DFT results

With r2SCAN, we obtain for Si: the Si(001) surface with 1 B and 2 Ga added, structure cbd3f9 a net change in energy since the start of -0.15 eV.